| Compound | Symmetry | System | Theory | Remark | Result |
|---|---|---|---|---|---|
| LiTaCoGa | F-43m, No. 216 | - | r2SCAN+rVV10 | - | hole effective mass mh* harmonically averaged over directions 0.487 m0 |
| CdSiP2 chalcopyrite | - | manganese incorporated on the silicon sublattice (Mn(Si)), substituted fraction x = 1/10 | r2SCAN+rVV10 | doubtful | substitution energy E_sub 1.09 eV |
| Cu3Si2 | R-3m, No. 166 | (10-11) surface, film thickness 4.6 Å | DFT-PBEsol | - | E_surf 1.27 J/m^2 |
| NbNiAs | Pnma, No. 62 | (0 0 1) surface, film thickness 7.2 Å | DFT-HSE06 | - | WF 3.93 eV |